| Crystal | Space group | System | Method | Density of states within about 0.4 eV of the Fermi energy [states/eV per atom] |
|---|---|---|---|---|
| ordered Hf0.75Zr0.25GeSb | I4mm | at 2 GPa | HSE06 | 0.270 |